DFT results

Within vdW-DF3-opt2, Cs3Au2Br in Immm (at 1 GPa) (remark: without LO-TO splitting) is found to have a top zone-centre optical mode of 98 1/cm.

Within DFT (r2SCAN), SrV2PdO8 in P-3 (remark: without LO-TO splitting) is found to have a top zone-centre optical mode of 957 1/cm.

Within PET-OMat-S (machine-learned potential), EuNiZnAl2 in I4mm (remark: without LO-TO splitting) is found to have a top zone-centre optical mode of 301 1/cm.

D03 Fe3Ga (at 6 GPa) was studied in DFT (r2SCAN) (remark: without LO-TO splitting), where its top zone-centre optical mode equals 305 1/cm.